{"formula": "PbSi5", "sg": "P3m1", "xc": "SevenNet-0 (machine-learned potential)", "remark": "doubtful: it relaxed to a cell whose proportions differ from the given one's by over 8%", "formation energy from the elements [eV atom⁻¹]": 0.26}
{"formula": "Ti₃Co₂Al₂", "sg": "C2/m, no. 12", "case": "-0.75% (001) biaxial strain", "xc": "PBEsol", "length of lattice vector a [Å]": 10.31, "b-axis lattice constant [Å]": 2.872, "lattice parameter c [Å]": 6.631, "calculated density [g/cm³]": 5.477, "mean nearest-neighbour distance [Å]": 2.496, "shortest center-to-vertex distance in the Al coordination polyhedron [Å]": 2.458}